Calculations on the etch step (*Ge)(*Si)GeCl2 + HCl(g) → (*Si)GeCl3 + *GeH (HCl breaking the Ge-Ge back bond; once the site has reacted with 1 HCl) on Si$_{0.5}$Ge$_{0.5}$(100)(2×1) with two Cl per dimer (one on each atom) (at the Ge that starts bonded to Cl at 2.17, Cl at 2.18, Si at 2.41 and Ge at 2.45 Å, whose 2.45 Å bond breaks, 1.22 nm² cell) with HSE06-D3(BJ)//r2SCAN+rVV10 (remark: includes the strain of a crowded layer; its k-points omit Γ, so the gap may be too wide; one random arrangement of the alloy) yield a calculated thin-slab bandgap (before the etch step, surface states included) of 1.94 eV, a highest occupied level of the slab relative to the vacuum level before reaction of -6.61 eV, an E$_{LUMO}$ − E$_{vac}$ of the slab before reaction of -4.67 eV, a calculated band gap of the thin slab at the transition state, including surface states of 1.09 eV and a calculated electronic gap of the thin slab model with surface-bound products, counting surface states of 2.06 eV.

Calculations on an O atom (bonded to 1 In and 2 Ga; 3.90 Å from the defect) at interstitial H (charge +1; as a hydroxyl; nearest metals Zn at 2.4 Å, In at 2.7 Å, Ga at 2.8 Å, In at 2.8 Å and Zn at 3.0 Å) in a-In–Ga–Zn–O with cation ratio In:Ga:Zn = 5:1:3 with LAK on r2SCAN geometries (remark: such values missed their lab check; a learned potential made the glass) yield a C_Q (e²qQ/h) of ¹⁷O of 5.20 MHz.